PBEsol gives MnFe4PdNi2 (Pmmm) an E$_{f}$ of 0.09 eV per atom.
HSE06 gives Ru$_{3}$CoCu$_{6}$Al$_{2}$ (#8) (remark: doubtful) an E$_{f}$ of -0.10 eV per atom.
PET-OMat-S (machine-learned potential) gives TaVGe (#74) an E$_{f}$ of -0.26 eV per atom.
HSE06 predicts that Sc4CSeS2 (P-1) (remark: doubtful: it includes the strain energy of another functional's geometry) has an E$_{f}$ of -1.75 eV per atom.
optB88-vdW gives K$_{2}$MgI$_{4}$ (#65) (remark: doubtful: it includes the strain energy of another functional's geometry) an E$_{f}$ of -1.61 eV per atom.
r²SCAN+rVV10 gives copper metastannate (#148) (remark: doubtful: it includes the strain energy of another functional's geometry) an E$_{f}$ of -1.38 eV per atom.
r²SCAN gives K2CeCu2S4 (C2/m) an E$_{f}$ of -1.39 eV per atom.
PBEsol predicts that TiIr2 (I41/amd) has an E$_{f}$ of -0.80 eV per atom.
r²SCAN predicts that CsTcCl6 (R-3m) has an E$_{f}$ of -1.14 eV per atom.
PET-OMAD-S (machine-learned potential) gives ZrNb$_{2}$MoB$_{4}$ (#166) an E$_{f}$ of -0.47 eV per atom.
r²SCAN predicts that Cu2SiTe3 (Cm) has an E$_{f}$ of -0.05 eV per atom.
PET-OMAD-S (machine-learned potential) predicts that ordered In$_{0.5}$Al$_{2.5}$As$_{2}$Bi (#156) has an E$_{f}$ of -0.17 eV per atom.
rVV10 predicts that La$_{3}$Te$_{4}$ (#166) has an E$_{f}$ of -1.47 eV per atom.
r²SCAN-L predicts that Ag$_{2}$Cu$_{3}$NiSn$_{2}$ (#6) (remark: doubtful: it includes the strain energy of another functional's geometry) has an E$_{f}$ of 0.08 eV per atom.
PET-OMAD-S (machine-learned potential) gives TaV$_{3}$Pd$_{4}$ (#2) an E$_{f}$ of -0.24 eV per atom.
PET-OMat-S (machine-learned potential) predicts that WV3P4 (Pm) has an E$_{f}$ of -0.73 eV per atom.
mBEEF predicts that Sn3HfSSe7 (Cm) (remark: doubtful: it includes the strain energy of another functional's geometry) has an E$_{f}$ of -0.58 eV per atom.
HSE06 predicts that Zn$_{2}$HgSe$_{2}$Te (#8) has an E$_{f}$ of -0.60 eV per atom.
r²SCAN gives Sn2GeSi5 (Cmm2) an E$_{f}$ of 0.11 eV per atom.
MS-B86bl predicts that CuInSb (#107) (remark: doubtful: it includes the strain energy of another functional's geometry) has an E$_{f}$ of 0.14 eV per atom.
HSE06 predicts that Ti$_{8}$MgPdZn$_{2}$ (#139) (remark: doubtful: it includes the strain energy of another functional's geometry) has an E$_{f}$ of -0.20 eV per atom.
HSE06 gives KIrSe$_{2}$ (#164) an E$_{f}$ of -0.81 eV per atom.
LDA gives Hg$_{3}$Zn$_{4}$Te$_{7}$ (#8) (remark: doubtful: it includes the strain energy of another functional's geometry) an E$_{f}$ of -0.15 eV per atom.
PET-OMat-S (machine-learned potential) gives W$_{2}$Mo$_{5}$Co (#47) an E$_{f}$ of 0.09 eV per atom.
MACE-MPA-0 (machine-learned potential) gives PbGeSi$_{4}$N$_{8}$ (#6) an E$_{f}$ of -0.52 eV per atom.
PBEsol gives Sc$_{5}$MnPd$_{4}$ (#123) (FM spin arrangement) an E$_{f}$ of -0.69 eV per atom.
As measured, CdTiO3 (α) has a formation enthalpy of -294.42 kcal/mol, or -2.5535 eV/atom (298 K). MACE-MPA-0 (machine-learned potential) gives cadmium metatitanate (#33) an E$_{f}$ of -2.38 eV per atom.
r²SCAN+D3(BJ) predicts that C$_{5}$H$_{5}$Cl$_{3}$GaN (#14) has an E$_{f}$ of -0.47 eV per atom.
PET-MAD-S 1.6+D3(BJ) (machine-learned potential) predicts that InGa2Al3P6 (R3) has an E$_{f}$ of -0.58 eV per atom.
r²SCAN gives SrSnHf$_{2}$O$_{6}$ (#146) an E$_{f}$ of -3.20 eV per atom.
PBEsol gives ordered RuGe$_{0.5}$Si$_{0.5}$ (#4) an E$_{f}$ of -0.50 eV per atom.
RPA@r²SCAN predicts that BaNiIrSi2 (I-4m2) has an E$_{f}$ of -0.57 eV per atom.